We ran r²SCAN-D4//ωB97X-D3(BJ) on the gas-phase dissociative electron attachment e⁻ + LaCl3(NHMe2) → LaCl2(NHMe2) + Cl⁻ (remark: not checked against measurements) and found that its thermodynamic threshold energy at 0 K is 2.01 eV.
We ran RPBE//rev-vdW-DF2 on the reaction AlH(acac)* → AlH* + acac* on Al-terminated θ-CuAl2(001) (acac: acetylacetonate) (remark: the surface itself rearranges) and found that its activation barrier relative to the adsorbed reactant is 0.83 eV.
We ran HSE06 on r²SCAN geometries on an O atom (bonded to 3 In; 3.16 Å from the defect) at interstitial H (charge -1; as H on metal; nearest metals In at 1.9 Å, In at 2.2 Å, In at 2.5 Å, In at 3.4 Å and In at 3.6 Å) in amorphous InGaZnO_x (In/Ga/Zn molar ratio 10/1/1) (remark: such values missed their lab check; a learned potential made the glass; usually not the lowest form at this charge; includes a lasting rearrangement of the glass) and found that its ¹⁷O C_Q is 4.88 MHz.
When polar orthorhombic (Pca21) HfO2 with Ti on 6.25% of the cation sites ((001) film at -1% biaxial strain, one quasi-random Hf30Ti2O64 cell, uniform polarization reversal through the tetragonal structure) is calculated with PBEsol (remark: the same calculation in r2SCAN+rVV10 missed its lab check; real films switch at far lower fields), the forward-switching intrinsic Ec, from the steepest gradient of the energy–polarization path is 18.6 MV/cm and the backward intrinsic coercive field (maximum-slope estimate from the switching path) is 19.1 MV/cm.
When an M-phase (P21/c) HfO2 (010) film with 6 layers of metal ions and vacuum on both sides (with 1 × (O replaced by NH) on each face per 26 Å² cell) is calculated with r²SCAN+rVV10 (remark: not checked against measurements; sensitive to the arrangement of H), the absolute vacuum-level difference between the two surfaces is 0.00 eV and the ΔIP vs. bare film (bulk VBM reference, mean of both surfaces) is -1.17 eV.
We ran HSE06 on a carbon interstitial in zinc-blende gallium arsenide in #216 (charge +1, spin 1/2, about C2v symmetry, nucleus: Ga with 4 As at 2.43 to 2.46 Å, 3.47 Å from the atom with the most spin, mean of 4 alike) (remark: the isotropic part lacks core polarization) and found that its ⁶⁹Ga isotropic hyperfine coupling is 115 MHz and its b(⁶⁹Ga) (axial hf term, A∥ = a + 2b) is 9.06 MHz.
We ran RPBE//rev-vdW-DF2 on surface-bound Ni(CO) on silicon-terminated NiSi2(111) (remark: the same calculation in rev-vdW-DF2 missed its lab check) and found that its formation energy w.r.t. Ni(s) + CH4(g) + H2O(g) + H2(g) is 1.07 eV.
When P on Ga's site in wurtzite GaN in P63mc (charge +2, no free-carrier scattering, 1e20 defects/cm³) is calculated with r²SCAN + T-matrix and Boltzmann transport (remark: this method missed its lab check on dopants that give free carriers; the defect's scattering is probably a little low), the κL (⊥ c, 300 K) is 149 W/m-K and the κph(300 K) along c is 143 W/m-K.
We ran ωB97M-V//ωB97X-D3(BJ) on gaseous TiMe3 (name: trimethyltitanium) and found that its ΔE_relax (cation, neutral geometry → cation geometry) is -0.47 eV.
When the Cu-Cu contact between fcc (111) faces with interfacial N at 7.5 at/nm² (listed from the bottom up, close-packed rows parallel, the two leads twinned) is calculated with r2SCAN (remark: an idealized interface; a lower structure may exist), the Q_Bader/A of the N is -9.6 e/nm².
We ran r²SCAN+rVV10 on a Hf atom (in C3H10HfNO2; bonded to 2 O and N, and to 2 O of the surface) of the adsorbed product of the step O-Hf(NEtMe)2(OH)* + H2O → O-Hf(NEtMe)(OH)2* + HNEtMe (earlier: Hf(NEtMe)4 binds at O-H and loses NEtMe as HNEtMe, then H2O replaces the grafted group's NEtMe with OH, releasing HNEtMe) on α-cristobalite SiO2 (101) with silanol number αOH = 4.9 nm⁻² (single silanols) (coverage 0.61 per nm²) (remark: the product may have lower forms) and found that its minimum Hf–O bond length is 1.98 Å, its max. Hf-O bond distance is 2.03 Å, its Hf–N bond length is 2.00 Å, its d_min(Hf_ads–O_surf) is 1.95 Å, its d_max(Hf–O) to the surface is 2.41 Å and its vertical distance above the highest heavy atom of the adsorbate-free surface is 1.2 Å.
When Si• with Ge, O and Si back bonds near the interface of HfO2/SiO2 on Si0.75Ge0.25(001) coherently strained to Si (0.6 Å into the Si0.75Ge0.25 from interface 1, the upper (001) face of Si0.75Ge0.25 against SiO2, total charge +1, reaction: Si-H → bare Si + H in a nearby bond) is calculated with HISS + transition-state theory with a kT/h prefactor (remark: one path at one site in one model; the same calculation in HSE06 missed its lab check), the log10 of the ZPE-corrected reverse rate constant in s⁻¹ at 125 °C is 2.2 and the log10 of the ZPE-corrected reverse rate constant in s⁻¹ at 400 °C is 6.8.